Calculated properties

Formula	Case	Theory	Remark	Arrhenius activation energy of the reaction from the adsorbed state (400 °C) [eV]	Log10 of the rate constant of the reaction from the adsorbed state in s⁻¹ (400 °C)	Log10 of the reverse rate constant in s⁻¹ (400 °C)	Log10 of the forward rate per site in s⁻¹, ignoring the reverse reaction (400 °C)
bare TiN(100)	reaction MoCl5 → MoCl4* + Cl* at a full inhibitor layer of 1,3-diisopropylimidazol-2-ylidene (bound by IiPr → C9H15N2* + ½ H2; 1.7 per nm²), less one molecule per cell,, 1.78 nm² cell, gas at 10 Pa	transition-state theory on optB88-vdW//r²SCAN+rVV10	not checked against measurements; its electronic state is in doubt; with estimated vibrations	0.82	7.0	5.9	4.1